r2SCAN+rVV10 gives SnTiSe₄ (C2/m) a Sn-site bond length averaged over the 6 nearest neighbours of 2.699 Å.